Simulation summary

vdW-DF-cx predicts that SbTaS4 (Cm) (remark: doubtful: it includes the strain energy of another functional's geometry) has a formation energy of -0.6 eV/atom. PBE+SOC gives a 2D sheet of CaHCl an EA of 2.5 eV. PBE+D3(BJ) predicts that In2Ga2AlSb5 (Imm2) (biaxially strained by -3% in the (001) plane) (remark: doubtful) has an E(ε) − E(0) of 13.48 meV atom⁻¹. r2SCAN meta-GGA predicts that Cu7AuIn4 (P2/m) (fixed Ni7AuIn4 cell) has an average nearest-neighbour interatomic distance of 2.578 Å and a mean first-shell distance ⟨R⟩ for the Cu site of 2.791 Å.